Computed values

Task: estimate the DFT (LDA) result for CaMg$_{2}$ZnBi$_{2}$N$_{6}$ (space group P1, triclinic) (remark: doubtful: it includes the strain energy of another functional's geometry).
Answer: energy relative to the composition-weighted average of CaMg$_{3}$Bi$_{2}$N$_{6}$ and CaZn$_{3}$Bi$_{2}$N$_{6}$ in their P1 forms 5.574 meV per atom

Q: What does r2SCANh+SOC give for CaMgZn$_{2}$Bi$_{2}$N$_{6}$ (space group P1, triclinic)?
A: The energy relative to the composition-weighted average of CaMg$_{3}$Bi$_{2}$N$_{6}$ and CaZn$_{3}$Bi$_{2}$N$_{6}$ in their P1 forms is -2.141 meV per atom.